With hybrid DFT (HSE06), we obtain for an O atom (bonded to 2 Si at 1.62 Å with an angle of 144°; 5.5 Å into the amorphous SiO2 from the interface) in a stack of (111)Si/SiO2 structure (model no. 2) (remark: one small model of the interface) a q_IAO(O) in the ground state of -0.92 e.
Calculations on substitutional magnesium (MgSi) in Si-I (charge -1, spin 1/2, about C3v symmetry, nucleus: Si with 3 Si at 2.32 to 2.33 Å and 1 Mg at 2.66 Å, with the most spin) with hybrid DFT (HSE06) (remark: the isotropic part lacks core polarization) yield a ²⁹Si A-tensor principal component of least magnitude of -43.2 MHz, a ²⁹Si principal hyperfine coupling constant (intermediate in magnitude) of -43.2 MHz and a largest-magnitude principal value of the ²⁹Si hyperfine tensor of -194 MHz.
With LC-ωPBE-D3(BJ)/SMD//B3LYP-D4, we obtain for the aqueous oxidation of the Si-Si bond of Si(OSiH3)(SiH3)2-SiH3 (a cluster model of silicon under its native oxide) by peracetic acid (3 extra explicit H2O, [etchant] = 1 M, multistep oxidation pathway) (remark: this method missed its lab check; the change with temperature is unreliable) a log10 of the Eyring rate constant per bond (s⁻¹) at 80 °C and 1 M etchant of -5.7.
Calculations on a Ga atom (bonded to 4 O; 3.06 Å from the defect) at an O vacancy holding one H (charge +1; as H on metal; the missing O was bonded to 3 Ga; nearest metals Ga at 1.7 Å, Ga at 1.9 Å, Ga at 2.5 Å, Ga at 3.1 Å and Ga at 3.5 Å) in Ga2O3 in the amorphous state with HSE06 on r2SCAN geometries (remark: such values missed their lab check; a learned potential made the glass) yield a ⁷¹Ga QCC (C_Q) of 28.5 MHz.
With r2SCAN + SOC + Boltzmann transport with a constant mean free path, we obtain for Zr3Pd4 (R-3, #148) (relaxed using the r2SCAN functional) (remark: not checked against measurements) a transverse Lorentz-force magnetoresistance Δρ/ρ (mean over three axes, B × MFP = 100 T nm) of 2.8 %, a transverse Lorentz-force magnetoresistance Δρ/ρ (mean over three axes, B × MFP = 1000 T nm) of 64 %, an orbital contribution to the longitudinal magnetoresistance at Bλ = 100 T nm, averaged over x, y and z of 1.5 % and an orbital contribution to the longitudinal magnetoresistance at Bλ = 1000 T nm, averaged over x, y and z of 31 %.
With ωB97M-V//ωB97X-D3(BJ), we obtain for gaseous PtOBr2 (name: dibromooxoplatinum) an oxygen 2p content of the orbital containing the added electron in the relaxed negative ion of 62 %, a platinum 5d content of the orbital containing the added electron in the relaxed negative ion of 34 % and an RMS orbital radius of the additional electron in the relaxed negative ion of 1.4 Å.
With r2SCAN+rVV10//rev-vdW-DF2, we obtain for cyclo[CH(SiI)CHCHCHCH] adsorbed on Si-terminated C54-TiSi2(111) (remark: the same calculation in rev-vdW-DF2 missed its lab check; some starts fell apart, so it may be short-lived) a formation energy (gas-phase reference states: HI, SiH4, CH4, H2) of 5.17 eV.
Calculations on a free-standing (111) film of 5 cation layers cut from cubic P-43m HfO2 (at -4.5% biaxial strain, bare, held to its symmetry) with r2SCAN+rVV10 (remark: not checked against measurements; keeps its phase only while its symmetry is held; the k-mesh can miss a band edge) yield an ionisation potential at the positive polar surface of 7.71 eV, a VBM depth below the vacuum level of the negative polar face of 7.33 eV, an EA of the positively polarized surface of 2.95 eV, an E_vac − E_CBM at the negative polar face of 2.57 eV and a theoretical bandgap energy (counting any surface states) of 4.76 eV.
Calculations on a KNbO3(001) thin-film capacitor (polar tetragonal P4mm phase) with Co-terminated CoAl(001) electrodes at zero bias (short circuit) (ferroelectric thickness 17 cation layers, KO terminal planes, CsCl-structure CoAl contacts strained to match the film, ideally abrupt interfaces, one domain) with spin-polarized r2SCAN+rVV10 on geometries relaxed without spin (remark: the same calculation in HSE06 missed its lab check; sensitive to spin; carriers spilled into the film in r2SCAN+rVV10, so barriers and fields reflect a pinned band edge, not the interface) yield an electron Schottky barrier height with polarization pointing away from the interface of 0.02 eV, an electron injection barrier at the electrode to which the polarization points of -0.15 eV, a φBp at the interface where P points from the electrode into the film of 1.95 eV and an EF − EV at the interface that the polarisation points towards of 2.13 eV.
With r2SCAN+rVV10, we obtain for the band of the symmetric N-H stretch of weakly hydrogen-bonded NH2 bonded to Al and Mo (one mode per cell) at the reacting site after the step N-H* + MoO2Cl2 → N-MoO2Cl* + HCl on AlN(10-10) fully covered with Al–NH2 and N–H groups (one adsorbate per top-layer Al or N) (0.9 nm² per periodic cell) (remark: the product may have lower forms) a harmonic vibrational frequency of 3375 cm⁻¹ and a harmonic wavenumber after deuteration (H → D) of 2444 cm⁻¹.
With optB88-vdW//r2SCAN+rVV10, we obtain for the reaction N-H* + Hf(MeCp)2Me2 → N-Hf(MeCp)2Me* + CH4 (Hf(MeCp)2Me2 = dimethylbis(methylcyclopentadienyl)hafnium) on amorphous Si3N4 with 4.3 NH2 and 4.3 NH per nm² (2.33 nm² cell) (remark: r2SCAN+rVV10 missed its lab check on barriers; its edge-sharing tetrahedra may be unusually reactive; one patch of a glass that a learned potential made; the slab has a lower form) an activation barrier relative to the adsorbed state of 1.01 eV and an ETS − E(separated reactants) of 0.01 eV.
With HSE06 on r2SCAN+rVV10 geometries, we obtain for a SnSe2/CuInP2Se6 heterostructure (monolayer on polar monolayer) (√3×√3/1×1 supercell, twist angle 30°, polar layer strained to match, its polarization pointing toward SnSe2, which is on its Cu side) (remark: not checked against measurements) a valence band maximum relative to the vacuum above (at K in the supercell's folded zone) of -6.286 eV, a fraction of the VBM state localized on layer 1 from the bottom of 98 %, a fraction of the VBM state localized on layer 2 from the bottom of 2 %, a conduction band minimum relative to the vacuum above (at M in the supercell's folded zone) of -5.031 eV, a fraction of the CBM probability density in layer 1 from the bottom of 4 % and a fraction of the CBM probability density in layer 2 from the bottom of 96 %.
With PBEsol + Boltzmann transport with a constant mean free path, we obtain for TlMo6Se8 (R-3) (r2SCAN structure) (remark: the same calculation in r2SCAN missed its lab check) a Hall carrier concentration nH at 295 K (from the magnitude of the mean RH) of 3.14 ×10²² cm⁻³ and a μH/λ at 295 K (mean free path λ in nm) of 0.448 cm2/V·s.
Calculations on the reaction SiH3SiH2SiH2* → SiH3SiH2* + SiH2* on Si-terminated ZrSi2(021) (axes c < a < b) with rev-vdW-DF2 yield a d(Si–Si) at the saddle point for the bond being cleaved of 2.71 Å, a magnitude of the TS imaginary frequency with the slab atoms held fixed of 51 cm⁻¹, a Bader charge on the adsorbate in the transition state (net) of -0.55 e and a zero-point energy contribution to the forward activation barrier of -0.06 eV.
Calculations on the gas-phase ligand-exchange reaction SiCl4 + SiH4 → SiHCl3 + SiH3Cl with ωB97M-V//ωB97X-D3(BJ) (remark: not checked against measurements) yield a ΔrH(298 K) of 1.3 kJ/mol, a Gibbs free energy of reaction at 100 °C and 1 bar of -9.5 kJ/mol, a Gibbs free energy of reaction at 200 °C and 1 bar of -12.4 kJ/mol, a Gibbs free energy of reaction at 300 °C and 1 bar of -15.2 kJ/mol and a Gibbs free energy of reaction at 400 °C and 1 bar of -18.0 kJ/mol.
With ωB97M-V//ωB97X-D3(BJ), we obtain for the gas-phase dissociation Mn(MeCp)(CO)3⁺ → Mn(CO)3⁺ + MeCp (remark: not checked against measurements; the double hybrid and the other functionals disagree) an energy of dissociation at 0 K of 3.63 eV.